Calculated properties

AgAlMo2Ru4 (R-3m), under uniaxial strain of -1.2% in the [0001] direction by DFT-PBEsol (remark: without LO-TO splitting) -> top optical phonon 378 cm⁻¹
Ca2Ni3P4 (P-4m2) by DFT-HSE06 (remark: doubtful: it includes the strain energy of another functional's geometry) -> energy of formation -0.85 eV per atom
F2Li2O6SeTe (Cm) by SevenNet-l3i5+D3(BJ) (machine-learned potential) -> bulk modulus 21 GPa
Co2Ga3Ru (P4/mmm) by DFT-r2SCAN -> calculated band gap 0.00 eV
In2SrCl2Br2 (C2/m) by M08-HX -> calculated band gap 5.12 eV
AsCu3Fe3Sb2 (P-6) by PET-OMat-S (machine-learned potential) (remark: not the ground state) -> volume 16.3 Å³ per atom
BIn3N2P2 (Pm) by rSCAN (remark: doubtful: it includes the strain energy of another functional's geometry) -> energy of formation -0.12 eV per atom
KNaTe2Zn (I-4m2) by WC -> mean electron mass 0.14 electron masses
Ag5F8La (I-4m2) by DFT-PBEsol -> energy of formation -1.77 eV per atom
AgAl3 (Pmmm) by DFT-r2SCAN (remark: doubtful: two programs disagree under PBEsol) -> mean Grüneisen parameter at 300 K 2.262
Li2TlSbO4 (I-42m) by MACE-MPA-0 (machine-learned potential) (remark: without LO-TO splitting) -> top optical phonon 676 cm⁻¹
O2S3Sb2Sr2 (C2/m) by MACE-MPA-0 (machine-learned potential) -> volume 22.6 Å³ per atom